Ta$_{2}$V$_{2}$CrRh (space group Pm) | PBEsol | volume 14 Å³/atom
EuAgTeF (space group P4/nmm), under uniaxial strain of +3% in the [110] direction | r²SCAN | volume 22 Å³/atom
HfFeRhIn (space group P4/nmm) | PBEsol | volume 15 Å³/atom
Cd$_{5}$Hg$_{2}$Te$_{7}$ (space group R3m), biaxial ε$_{∥}$ = -1.5%, (0001) plane | r²SCAN | volume 35 Å³/atom
VSnSe2Te2 (space group P2/m) | r2SCAN+D3(BJ) (remark: not the ground state; doubtful: it relaxed to a cell whose proportions differ from the given one's by over 8%) | volume 27 Å³/atom
Ga$_{7}$N$_{3}$As$_{3}$Sb (space group Imm2), under uniaxial strain of +2% in the [100] direction | r²SCAN | volume 18 Å³/atom
Mo3Si4C7 (space group R3m), at 5 GPa | SevenNet-l3i5 (machine-learned potential) | volume 11 Å³/atom
CsInI3 (space group R-3, No. 148), -0.75% biaxial strain in the (0001) plane | PBEsol | volume 43 Å³/atom
HfZr$_{4}$Hg (space group P4/mmm) | rMS-RPBEl | volume 22 Å³/atom
Hf$_{2}$Zr$_{2}$Se$_{7}$Te (space group Cm), external pressure of 1.5 GPa | r2SCAN+D3(BJ) | volume 25 Å³/atom
Zr$_{3}$Ta$_{5}$N$_{8}$ (space group Amm2) | PBEsol | volume 11 Å³/atom
Cd6Be2Se5Te3 (space group P3m1) | PET-OMAD-S (machine-learned potential) | volume 27 Å³/atom